Simulation summary

At the PET-OMAD-S (machine-learned potential) level, MgCd7Se4Te4 [Cm] (middle pair) (remark: doubtful: the cells may differ in a second way, such as a distortion that only some of them made, so their differences needn't come from the stated change) shows an interaction energy of the pair (negative for attraction) of 0.097 eV. According to PBEsol+D3(BJ), As1 Ga6 In2 Se7 [No. 1] (near pair) (remark: doubtful: it includes the strain energy of another functional's geometry) has an interaction energy of the pair (negative for attraction) of -0.493 eV. At the MACE-MPA-0 (machine-learned potential) level, Au2 C6 Mn21 [No. 160] (near pair) shows an interaction energy of the pair (negative for attraction) of -1.834 eV. At the OFR2 level, Ti7BiGa4N4 [Cm] (close pair) (remark: doubtful: it includes the strain energy of another functional's geometry) shows an interaction energy of the pair (negative for attraction) of -2.839 eV.